Calculated properties

At the rigid-ion Morse (force field) level, CuAlTi₂O₆ (R3, #146) (-3% strain along the [11̄00] axis, no transverse cell relaxation) (remark: without LO-TO splitting) shows a highest optical phonon frequency at Γ of 878 1/cm.